Zr<sub>2</sub>TiNi<sub>2</sub>Pd<sub>2</sub>As<sub>4</sub> (space group Pm) | r2SCAN | minimum Ni–As interatomic distance 2.31 Å | minimum Pd–As interatomic distance 2.52 Å | minimum Ti–As interatomic distance 2.65 Å | minimum Zr–As interatomic distance 2.67 Å